crystal & space group & case & method & remark & result \\
\hline
TaRh3(0001) surface & No. 194 & 6.6 Å thick film & PBEsol+DMFT & - & largest long-lived d-shell local moment in the paramagnetic state 0.138 μB; largest unscreened (instantaneous) d-shell local moment 1.282 μB; effective mass enhancement 1.178 \\
Mg2RuGa & P63/mmc & (10-10) surface, 11.2 Å film & PBEsol & - & electronic density of states near the Fermi level (within about 0.2 eV) 0.661 states/eV per atom \\
ZrTiN2 & No. 141 & Ti(Zr)^0, 32-atom supercell & MS-B86bl & - & electronic density of states near the Fermi level (within about 0.4 eV) 0.423 states/eV per atom \\
Nb5S2(110) surface & No. 139 & 4.7 Å thick film & BLYP & doubtful: it includes the strain energy of another functional's geometry & E_surf 1.1 J m⁻² \\
LaScAu4In2 & No. 166 & Ag(Au) (14-fold site), substituted fraction x = 1/16 & HSE06 & - & energy of substitution 0.5 eV \\
YSc2N(11-20) surface & No. 166 & 9.7 Å thick film & LDA & - & WF 2.4 eV \\
Ba2AgCu(010) surface & No. 11 & 4.6 Å thick film & r2SCAN & - & E_surf 0.5 J m⁻² \\
BaCaScTaO6 & F-43m & - & HSE06 & - & enthalpy of formation -3.3 eV per atom \\
Ca8Mg2In(100) surface & No. 44 & 8.2 Å thick film & HSE03 & - & electronic density of states near the Fermi level (within about 0.2 eV) 0.851 states/eV per atom \\
Hf4Co7Ge6 & No. 229 & Sn(Co) (6-fold site), substituted fraction x = 1/14 & PET-OMat-S (machine-learned potential) & - & energy of substitution 3.2 eV \\
Ag4Cu2Al7In & Cm & middle pair & vdW-DF-C09 & - & electronic density of states near the Fermi level (within about 0.4 eV) 0.345 states/eV per atom \\
ScPd4Au(100) surface & No. 65 & 4.0 Å thick film & r2SCAN & - & average distance from each atom to its closest neighbor 2.697 Å; film thickness (nucleus to nucleus) 2.304 Å; shortest interatomic distance 2.621 Å \\